HISS run on gallium vacancy near the interface of SiO2 with the two polar faces of Al0.25Ga0.75N, 0.8 Å into the Al0.25Ga0.75N from interface 1, the metal face, (0001), of Al0.25Ga0.75N against SiO2, at a site bonded to 3 N + 1 O (remark: one site in one model; the defect moves or rebonds away from this site; includes a wider rearrangement of the stack; not converged with the cell's size; the same calculation in HSE06 missed its lab check) finished: thermodynamic charge transition level ε(+4/+3) referenced to the Al0.25Ga0.75N valence band maximum = 0.17 eV, thermodynamic charge transition level ε(+3/+2) referenced to the Al0.25Ga0.75N valence band maximum = 2.00 eV
DFT (r2SCAN) run on •N≡Ga3 dangling bond with an added F, near the interface of Al2O3 on Al0.25Ga0.75N(0001), 1.2 Å into the Al0.25Ga0.75N from interface 2, the N face, (000-1), of Al0.25Ga0.75N against Al2O3 (remark: one site in one model; a lower structure may be missing; the passivant doesn't stay bonded at the defect; the defect moves or rebonds away from this site; its depth differs with its charge; the same calculation in HSE06 missed its lab check) finished: thermodynamic charge transition level ε(0/-1) referenced to the Al0.25Ga0.75N valence band maximum = 0.49 eV, thermodynamic charge transition level ε(-1/-2) referenced to the Al0.25Ga0.75N valence band maximum = 1.41 eV
HISS run on N dangling bond backed by two Si and one Ga, with the N replaced by O, near the Si3N4/polar Al0.25Ga0.75N interfaces, 1.4 Å into the amorphous Si3N4 from interface 1, the metal face, (0001), of Al0.25Ga0.75N against Si3N4 (remark: one site in one model; one charge is only metastable; the defect moves or rebonds away from this site; the same calculation in HSE06 missed its lab check) finished: thermodynamic charge transition level ε(0/-1) referenced to the Al0.25Ga0.75N valence band maximum = 4.66 eV